First-principles data

Q: What does PBEsol0 give for CsN₂P (Fd3̄m)?
A: The theoretical direct band gap is 5.017 eV.

Q: What does HSE06 give for B₂Na₂O₆Zr (R3̄m)?
A: The theoretical direct band gap is 5.152 eV.

Q: What does GW (G0W0 from PBE) give for fluorite-type F₂Hg?
A: The theoretical direct band gap is 2.680 eV.

Q: What does HSE06 give for ClCsK₂O (P4/mbm) (using the RbK₂OCl cell parameters)?
A: The theoretical direct band gap is 1.846 eV.

Task: estimate the HSE06 result for CuAu-I ordered In₀.₅Ga₀.₅As.
Answer: theoretical direct band gap 0.682 eV
In the lab, In0.5Ga0.5As (alloy, F-43m) shows a band gap of 0.72 eV (polycrystal, 300 K, direct, n = 5e16 to 2.5e18 cm-3, photoconductivity).

Task: estimate the AM05 result for BiBr₆CsMg (P312) (remark: doubtful: it relaxed to a cell whose proportions differ from the given one's by over 8%).
Answer: theoretical direct band gap 3.320 eV

Q: What does HSE06 give for SeSn₆Te₅ (C2/m) (using the Pb₆SeTe₅ cell parameters)?
A: The theoretical direct band gap is 0.399 eV.

Task: estimate the DD-r2SCANH result for LiLaRhSb (F-43m).
Answer: theoretical direct band gap 1.188 eV

Task: estimate the optB86b-vdW result for Mo₃SSe₄Te (Cm) ((100) biaxial strain, ε = -2.4%).
Answer: theoretical direct band gap 1.242 eV

Task: estimate the HSE06 result for F₆GaNb (P312) ((0001) biaxial strain, ε = -0.8%).
Answer: theoretical direct band gap 4.268 eV

Q: What does CAM-B3LYP give for H₂NNa (C2)?
A: The theoretical direct band gap is 6.390 eV.

Task: estimate the HSE06 result for In3AlNP3 (Cm) (+3.6% shear strain between [001] and [010]).
Answer: theoretical direct band gap 0.164 eV

Q: What does WC give for IrMgScSi (F4̄3m)?
A: The theoretical direct band gap is 1.023 eV.

Task: estimate the SCAN0 result for IrO₄Ta (I4₁md).
Answer: theoretical direct band gap 3.565 eV

Q: What does LDA give for SZn (P3m1) (+2% biaxial strain in (112̄0), no Poisson relaxation)?
A: The theoretical direct band gap is 1.665 eV.
As measured, unstrained SZn (sphalerite, F-43m) has a band gap of 3.6 eV.

Q: What does HSE06 give for CsGaSe₂-mC16 (C2/c) (using the CsAlSe₂ cell parameters)?
A: The theoretical direct band gap is 3.577 eV.

Q: What does r2SCAN give for AsK₂Li (R3m) (remark: doubtful: two programs disagree under PBEsol)?
A: The theoretical direct band gap is 0.833 eV.

Task: estimate the PBE0 result for Cd₂MgO₇Zn₄ (Cm).
Answer: theoretical direct band gap 3.159 eV

Q: What does r2SCAN+SOC give for O₇Si₂Y₂ (C2/m) (using the Sc₂Si₂O₇ cell parameters)?
A: The theoretical direct band gap is 5.889 eV.

Task: estimate the HSE06 result for Sr2Ga2Al2TeS7 (Cm) (+2.4% uniaxial strain along [100]).
Answer: theoretical direct band gap 3.786 eV

Q: What does HISS give for AlB₃Sb₄ (Pm)?
A: The theoretical direct band gap is 0.838 eV.

Q: What does r2SCAN give for ordered PbS₀.₂₅Se₀.₅Te₀.₂₅ (P4/mmm) ((001) biaxial strain, ε = +1%)?
A: The theoretical direct band gap is 0.464 eV.

Task: estimate the r2SCAN+D3(BJ) result for Na2CdHfSe2Te2 (Fmm2).
Answer: theoretical direct band gap 1.504 eV

Task: estimate the r2SCAN+D3(BJ) result for AsCaLi (P6̄m2).
Answer: theoretical direct band gap 1.603 eV

Q: What does LDA give for Bi₂CaLi₄ (R3̄m) (using the Li₄CaSb₂ cell parameters)?
A: The theoretical direct band gap is 1.172 eV.

Task: estimate the HSE06 result for Cd₂InKSe₄ (I4̄2m) ((001) biaxial strain, ε = +3%) (remark: doubtful: it relaxed to a cell whose proportions differ from the given one's by over 8%).
Answer: theoretical direct band gap 1.472 eV, energy difference ΔE with respect to the unstrained lattice 3.436 meV atom⁻¹ and direction-averaged in-plane stress σip (positive for tension) 0.573 GPa

Task: estimate the HSE06 result for Cd₂GeS₄ (I4̄2m) (using the Co₂GeS₄ cell parameters).
Answer: theoretical direct band gap 2.834 eV

Q: What does GW (G0W0 from HSE06) give for KInCl3 (R3) (-1% biaxial strain in the (0001) plane)?
A: The theoretical direct band gap is 4.899 eV.

Q: What does r2SCAN give for Cs3F2Br (P-3m1) (on the lattice of Cs3F2Cl)?
A: The theoretical direct band gap is 4.979 eV.

Task: estimate the HSE06 result for ordered Cd₀.₆Hg₀.₄Te (R3m).
Answer: theoretical direct band gap 0.685 eV and orientationally averaged effective hole mass (harmonic average) 0.128 m0

Q: What does HSE06 give for GaAl2PSb2 (P3m1) (+3.6% biaxial strain in the (0001) plane)?
A: The theoretical direct band gap is 0.227 eV.

Q: What does LDA give for AlGaMgS₂SeTe (P1) ((001) biaxial strain, ε = -0.8%)?
A: The theoretical direct band gap is 1.987 eV.